Calculated properties

[r²SCAN+rVV10] polar orthorhombic (Pca21) ZrO2 with Sc on 12.5% of the cation sites and compensating vacancies on 3.12% of the O sites, (001) film at -2% biaxial strain, one quasi-random Zr28Sc4O62 cell, lowest unconstrained path found for polarization reversal in 32 formula units (remark: the polar phase is strongly distorted): transition-state cell volume normalized per cation site = 32.79 Å^3, calculated energy band gap (at the transition state) = 4.18 eV
[r²SCAN+rVV10//rev-vdW-DF2] OH on the Si-terminated (111) surface of CoSi2 precovered with 9.9 N/nm², 1.12 nm² cell (remark: the same calculation in rev-vdW-DF2 missed its lab check on clean surfaces; the surface itself rearranges; the layer rearranges into a higher form than its reference, and a lower one may exist; may include a further rebuilding of the surface): formation energy referenced to gas-phase H2O and H2 = -2.12 eV, change in E_ads with respect to the pristine surface (positive = less strongly bound) = -1.29 eV
[r²SCAN+rVV10] w-Al0.67Sc0.33N(0001) capacitor (Mo(110) electrodes, shorted, V = 0), 8 cation planes thick, ordered alloy with zigzag chains of the rarer cation, bcc Mo strained to fit the film, abrupt single-domain model, with Sc in place of all the outermost cations at its top interface, polarized toward the top interface (remark: the same calculation in HSE06 missed its lab check): electron Schottky barrier height with polarization pointing away from the interface = 1.01 eV, Φ_n (P pointing toward the interface) = 2.29 eV, hole barrier height for polarization directed away from the interface = 2.38 eV, p-type SBH (polarization into the interface) = 1.10 eV
[DFT-r2SCAN] amorphous multicomponent oxide with In, Ga and Zn cations in a mole ratio of 5:1:6, O atom (bonded to 4 Zn; 3.23 Å from the defect) at an O vacancy (charge 0; the missing O was bonded to 2 In and 2 Zn; nearest metals In at 1.7 Å, Zn at 1.7 Å, In at 2.4 Å, Zn at 2.7 Å and Zn at 3.1 Å) (remark: such values missed their lab check; a learned potential made the glass): ¹⁷O quadrupole coupling C_Q (eQV_zz/h) = 2.29 MHz, η_Q = 0.64
[PW6B95-D3(BJ)//ωB97X-D3(BJ)] gas-phase conversion of Hf(CH3O)4 to Hf(CH3CH2O)(CH3O)3 via protonolysis by CH3CH2OH with release of CH3OH (remark: the same calculation in ωB97M-V missed its lab check on transition metals' reaction enthalpies): enthalpy of reaction at 298 K = -0.2 kJ/mol
[PBE0-D3(BJ)/SMD//B3LYP-D4] the aqueous cleavage of the Ge-Ge bond of Ge(OH)3-GeH3 (a cluster model of germanium) by OH⁻ with N(CH3)4⁺, 3 further explicit waters, etchant at 1 mol/L, its parts already together, associative path (remark: this method missed its lab check): relative Gibbs energy of the pre-reactive complex (25 °C, separated reactants as zero) = 4.6 kJ/mol, G(TS1) − G(separated reactants) for Ge–O formation at 25 °C = 32.7 kJ/mol, Gibbs free energy of the first intermediate (adduct) relative to the separated reactants at 25 °C = 15.3 kJ/mol, Gibbs free energy of TS2 (Ge–Ge bond cleavage) relative to the separated reactants at 25 °C = 54.9 kJ/mol, G_rel of intermediate 2 after bond scission and attachment of a new group to the center (25 °C, reference: separated reactants) = 50.7 kJ/mol, ΔG‡ for H transfer via TS3 measured from the separated reactants at 25 °C = 66.0 kJ/mol
[DFT-r2SCAN] amorphous InGaO_x (In/Ga = 1/2), O atom (neighbours Ga at 1.80 Å (which has 4 O), In at 2.07 Å (4 O), Ga at 2.21 Å (4 O); 2.54 Å from the defect) at an O vacancy holding two H (charge 0; as two H on metals; the missing O was bonded to 2 In and 1 Ga; nearest metals Ga at 1.9 Å, Ga at 2.7 Å, In at 2.9 Å, Ga at 3.2 Å and In at 3.3 Å) (remark: such values missed their lab check; a learned potential made the glass): ¹⁷O quadrupole coupling C_Q (eQV_zz/h) = -4.43 MHz, η_Q = 0.82
[transition-state theory with Eckart tunneling on ωB97M-V//ωB97X-D3(BJ)] gas-phase ligand-exchange reaction WH3Cl2 + SiH4 → WH4Cl + SiH3Cl (remark: not checked against measurements; strong spin-orbit coupling is left out): log₁₀ of the second-order rate constant (cm³ molecule⁻¹ s⁻¹) in the infinite-pressure limit at 100 °C = -23.2, log₁₀ of the second-order rate constant (cm³ molecule⁻¹ s⁻¹) in the infinite-pressure limit at 200 °C = -21.1, log₁₀ of the second-order rate constant (cm³ molecule⁻¹ s⁻¹) in the infinite-pressure limit at 300 °C = -19.7, log₁₀ of the second-order rate constant (cm³ molecule⁻¹ s⁻¹) in the infinite-pressure limit at 400 °C = -18.7
[DFT-HSE06] oxygen interstitial (O_i) in the vicinity of the SiO2–4H-SiC(1-100) interface, 0.1 Å into the amorphous SiO2 from interface 2, bonded to 1 C + 2 Si at charge +2, bonded to 2 Si at charge -2 (remark: one site in one model; its rebonding leaves an atom further out short of a bond; its depth differs with its charge; this method missed its lab check): defect level (0/-2) above E_V of 4H-SiC = 2.79 eV, 0/-2 defect level measured down from the conduction-band bottom of 4H-SiC = 0.34 eV, 0/-2 CTL referenced to the VBM of amorphous SiO2 = 5.29 eV, depth of the (0/-2) defect level below the conduction band edge of amorphous SiO2 = 2.18 eV
[a mean-field microkinetic model on RPBE//rev-vdW-DF2 (worse than guessing on published processes)] thermal ALD of W on W(110) from WOF4, then CH3OH, doses: 10 Pa for 2 s then 100 Pa for 10 s, with 5 s purges (remark: this model missed its lab check; saturation is unsure, as dense layers rebuild the surface; no growth of W, with solid WC favoured; that may be false, as this functional puts deposition too far uphill): net GPC (W, 400 °C) = -0.14 atoms/nm²
[DD-PBE0 on HSE06 geometries] zinc-blende gallium(III) arsenide, point defect Ta_Ga, charge +1, spin 1/2, about D2d symmetry, nucleus: As with 3 Ga at 2.48 to 2.50 Å and 1 Ta at 2.50 Å, 2.5 Å from the atom with the most spin, mean of 4 alike (remark: the isotropic part lacks core polarization): ⁷⁵As isotropic hyperfine coupling constant a_iso = -36.2 MHz, ⁷⁵As anisotropic hyperfine constant b (A∥ = a + 2b) = -2.94 MHz
[ωB97M-V/C-PCM//B3LYP-D4] Si–O bond cleavage in SiF3-OAl(OH)2(H2O) (aluminum silicate cluster model) by H3PO4 in aqueous solution, 3 further explicit waters, etchant at 1 mol/L, associative path (remark: this method missed its lab check; the change with temperature is unreliable; the metal has fewer neighbors than in many solids, so may react far more easily than its film; the metal may hold too few waters; forms with a further bridge, which can be much lower, were left out): base-10 logarithm of the per-bond Eyring rate in s⁻¹ at 80 °C and an etchant concentration of 1 mol L⁻¹ = 5.9, base-10 logarithm of the per-bond Eyring rate in s⁻¹ at 160 °C and an etchant concentration of 1 mol L⁻¹ = 6.6
[DFT-r2SCAN] wurtzite-type AlN with calcium substituted on 25% and germanium on 25% of the cation sites, stress-free, one quasi-random Al24Ca12Ge12N48 cell, uniform polarization reversal through the layered hexagonal structure (remark: not checked against measurements): ΔE_sw (switching barrier) = 307.1 meV per formula unit, ΔE(reversed − initial), same dopant site occupancy = 9.4 meV per formula unit, P_s = ΔP/2 along the c axis = 118.6 μC/cm2
[r²SCAN+rVV10] B1 CaO with 2 substitutional Mg on the Ca sublattice per 16-formula-unit supercell, one quasi-random cell, stress-free, space group Fmmm (remark: not checked against measurements): average bond length d_av of Mg = 2.260 angstrom, minimum Mg bond distance d_min = 2.225 angstrom, ECN of Mg = 6, maximum deviation of magnesium from its ideal crystallographic position = 0.05 angstrom, average bond length d_av of Ca = 2.369 angstrom, minimum Ca bond distance d_min = 2.326 angstrom
[DFT-HSE06] HfO2 [Pca21], C on O's site next to Zr on Hf's site, charge -1, spin 1/2, on the O site with 4 Hf at a mean 2.18 Å, about C1 symmetry, nucleus: O with 4 Hf at 2.12 to 2.27 Å, 2.53 Å from the atom with the most spin (remark: this charge is never the stable one; the electron may be partly the host's own): Fermi contact hyperfine coupling a_iso of ¹⁷O = -33.0 MHz, uniaxial hyperfine constant b of the oxygen-17 nucleus (A∥ = a + 2b) = -10.2 MHz, ¹⁷O NQCC = -1.13 MHz, quadrupolar asymmetry parameter η_Q = 0.83, ∫(ρ↑ − ρ↓) dV over the atom's Voronoi cell = 0.065 electrons, atomic s spin population ρ_s (PAW sphere) = 0.004 electrons
[PBEsol ΔSCF on r²SCAN+rVV10 geometries] Mo(110)-(2×1) with 0.5 ML of O in threefold hollow sites, surface Mo atom (bonded to 2 O and 10 Mo, and to N of the adsorbate; 1.0 Å below the adsorbate-free surface's top heavy atom; one of 2 alike) beside reacted Zr(NEtMe)4 (split into C9H24N3Zr (on Mo and O) and C3H8N (on Mo)), coverage 0.55 per nm² (remark: its lab check passed, but had no case like this; other products may be lower): E_B(Mo 3d5/2) (E_F = 0, calibrated to one experimental line) = 228.30 eV, ΔBE(Mo 3d5/2) vs. the substrate peak = 0.41 eV